{"formula": "InGa2Al3P6", "sg": "Pm", "xc": "r2SCAN meta-GGA", "remark": "doubtful", "mean electron mass [electron masses]": 0.35}
{"formula": "MgHgCl4", "case": "2D sheet", "xc": "PW91", "remark": "doubtful: it includes the strain energy of another functional's geometry", "energy of formation [eV per atom]": -1.29}
{"formula": "W3HfS8", "sg": "#187", "case": "biaxially strained by -1% in the (0001) plane", "xc": "PBE+D3(BJ)", "lattice constant a [Å]": 3.202, "lattice constant c [Å]": 24.25, "density [g/cm³]": 7.606, "mean distance to the nearest neighbour [Å]": 2.432, "shortest distance from Hf to its first shell of neighbours [Å]": 2.478, "longest distance from Hf to its first shell of neighbours [Å]": 2.478}
{"formula": "SnPtS4", "sg": "#10", "xc": "DFT (PBE)", "hole mass (harmonic mean over directions) [m_e]": 0.454}
{"formula": "TiVO4", "sg": "#119", "case": "starting from the F222 structure", "xc": "DFT (PBE)", "energy of formation [eV per atom]": -2.66}
{"formula": "Sr2CaTi2O7", "sg": "#107", "case": "under biaxial strain of +2.25% in the (100) plane, other dimensions fixed", "xc": "DFT (PBE)", "mean distance to the nearest neighbour [Å]": 2.130, "shortest distance from Ca to its first shell of neighbours [Å]": 2.487, "longest distance from Ca to its first shell of neighbours [Å]": 2.814}
{"formula": "Eu4SrSe5", "sg": "#12", "xc": "PBE+U", "energy of formation [eV per atom]": -2.28}
{"formula": "GeSi2N4", "sg": "#6", "xc": "DFT (PBEsol)", "calculated band gap [eV]": 3.66}